Calculated properties

| Formula | Functional | Lattice constant a [Å] | lab value |
|---|---|---|---|
| Cu12Sb4S13 tetrahedrite | rev-vdW-DF2 | 10.323 | a = 10.327 Å (tetrahedrite, 298 K, X-ray diffraction) |